| Crystal | System | Method | Remark | Result |
|---|---|---|---|---|
| yttrium-doped wurtzite AlN (8.33% of cation sites) | (0001) film, +1% biaxial strain, Al<sub>44</sub>Y<sub>4</sub>N<sub>48</sub> SQS cell, homogeneous polarization switching via the h-BN-like structure | HSE06 on r2SCAN+rVV10 geometries | - | calculated VBM–CBM gap (at the transition state) 3.82 eV |
| H-covered Si(001)-2×1, strained by +3.0% in its plane | neutral S atom on Si's site, 2.51 nm² cell | RPBE//r2SCAN+rVV10 | r2SCAN+rVV10 missed its lab check; may include the trapping of the dopant's carrier; the dopant has lost some of that site's bonds | ΔE<sub>seg</sub> (L9 → L6), <0 favourable 0.02 eV |
| α-Al<sub>2</sub>O<sub>3</sub>(0001) hydroxylated to 15.3 bridging OH/nm² | reaction O-H* + YCp3 → O-Y(C5H5)2* + CpH (first ligand exchange), A<sub>cell</sub> = 1.37 nm² | RPBE//r2SCAN+rVV10 | not checked against measurements | E(separated products) − E(separated reactants) 0.47 eV; overall reaction energy at the most favourable site found (isolated reactants → isolated products) 0.27 eV; energy change on going from infinitely separated reactants to surface-bound products, before any desorb 0.76 eV; desorption energy E<sub>des</sub> of the gaseous product -0.29 eV |
| gas-phase ligand transfer Nb(N(CH<sub>3</sub>)<sub>2</sub>)5 + BH<sub>3</sub> -> NbH(N(CH<sub>3</sub>)<sub>2</sub>)4 + BH<sub>2</sub>N(CH<sub>3</sub>)<sub>2</sub> | - | r2SCAN-D4//ωB97X-D3(BJ) | not checked against measurements | Δ<sub>r</sub>H(298 K) -103.4 kJ mol⁻¹ |